Q: What does GFN1-xTB (tight binding) give for CSi3 (Pmmn, no. 59)?
A: The frequency of the highest optical mode at Γ in the computed cell is 673.8 1/cm.

Q: What does r2SCAN meta-GGA give for NaLiSrSe2 (P3m1)?
A: The frequency of the highest optical mode at Γ in the computed cell is 303.2 1/cm and the Li2SrSe2–Na2SrSe2 mixing energy (P-3m1 endmembers as reference) is 27.82 meV/atom.

Q: What does rVV10 give for Te4As3PCl4 (P3m1, no. 156)?
A: The frequency of the highest optical mode at Γ in the computed cell is 273.4 1/cm and the TeAsCl–TePCl mixing energy (P3m1 endmembers as reference) is -1.861 meV/atom.

Task: estimate the HSE06 hybrid DFT result for CsRb2Ir3S6 (Cm).
Answer: frequency of the highest optical mode at Γ in the computed cell 374.0 1/cm and CsIrS2–RbIrS2 mixing energy (R3m endmembers as reference) 3.247 meV/atom

Q: What does DFT-LDA give for SrPbO2 (Pmc21, no. 26)?
A: The frequency of the highest optical mode at Γ in the computed cell is 289.1 1/cm.

Task: estimate the HISS+SOC result for NaIrSeS (Cm).
Answer: frequency of the highest optical mode at Γ in the computed cell 323.6 1/cm and NaIrS2–NaIrSe2 mixing energy (R-3m endmembers as reference) 10.96 meV/atom

Q: What does HSE06 hybrid DFT give for titanium(II) selenide (P-6m2, no. 187)?
A: The frequency of the highest optical mode at Γ in the computed cell is 318.0 1/cm.

Q: What does MACE-MPA-0 (machine-learned potential) give for Fe4GaZn (P-1)?
A: The frequency of the highest optical mode at Γ in the computed cell is 244.7 1/cm.